crystal	space group	theory	result
NaCu3S3	P-31m	DFT (r2SCAN)	ρ 4.09 g/cm³; energy above the lowest-energy combination of other phases 31 meV per atom; cohesion energy 3.60 eV atom⁻¹; DOS at E_F 0.77 per eV per atom
Bi5Ru2O12	C2/m	DFT (r2SCAN)	ρ 8.73 g/cm³; cohesion energy 4.29 eV atom⁻¹